Calculated properties

Compound	Symmetry	Theory	Theoretical Eg (direct) [eV]
Sc3BO6	No. 62	HSE06	6.31